Computed values

CuGaBS4 (I-4, No. 82); MACE-MPA-0 (machine-learned potential); arithmetic mean of the Voigt and Reuss shear moduli 27.51 GPa; Hill-averaged Young's modulus 69.81 GPa; elastic stiffness coefficient c11 82.64 GPa; elastic stiffness coefficient c12 53.66 GPa; elastic stiffness coefficient c13 30.76 GPa; elastic stiffness coefficient c33 67.32 GPa
L10 MnPd, under +3.6% shear between [100] and [001]; LAK; largest local magnetic moment (spin contribution) 4.115 μB [measured: unstrained MnPd (CuAuI type, P4/mmm): ordered moment = 4.4 μB (for Mn, 298 K, neutron diffraction)]
CaCdPb (P-62m), +1% uniaxial strain along [1-100]; DFT (PBEsol); volume per atom 26.9 Å^3/atom
Sc6InN7 (R-3m, No. 166), +0.75% [11-20] uniaxial strain; DFT (PBE); c 54.86 angstrom; density 4.851 g/cm3; average nearest-neighbor distance ⟨dNN⟩ 2.261 angstrom; shortest center-to-vertex distance in the Sc coordination polyhedron 2.240 angstrom; distance from scandium to the furthest atom in its first coordination sphere 2.281 angstrom; mean lateral strain ε_lat -0.147 %
ordered Ga0.5Al0.5N (R3m, No. 160), under biaxial strain of +3% in the (0001) plane; DFT-LDA; mh* (harmonic average over directions) 0.593 m_0; elastic strain energy 27.33 meV per atom; half-trace of the in-plane stress tensor (compression negative) 12.95 GPa
HfGeSiO6 (P2); DFT (PBE); density 3.770 g/cm3; average nearest-neighbor distance ⟨dNN⟩ 1.705 angstrom; lattice parameter a 5.360 angstrom; b-axis length 6.138 angstrom; c 5.652 angstrom; conventional unit cell angle β 117.3 °
TaHfSi2 (R-3m, No. 166); MACE-MPA-0 (machine-learned potential); volume per atom 17.7 Å^3/atom
Ca2SrIrO6 (Fm-3m, No. 225); DFT (PBEsol); DOS near EF (about ±0.2 eV) 0.544 states/eV per atom; spin polarization near EF 8.63 %; largest local magnetic moment (spin contribution) 0.866 μB
TiSnSi2O8 (P3, No. 143); DFT-LDA; computed energy gap 3.48 eV
CuZn2CdO4 (Pm, No. 6); SevenNet-0 (machine-learned potential); formation enthalpy -1.06 eV per atom
InGa5N6 (Cm, No. 8), +3% [100] uniaxial strain; GFN1-xTB (tight binding); volume per atom 13.8 Å^3/atom
PdAu2In3 (Cmmm, No. 65), under biaxial strain of -3% in the (100) plane; DFT (PBE); DOS near EF (about ±0.4 eV) 0.373 states/eV per atom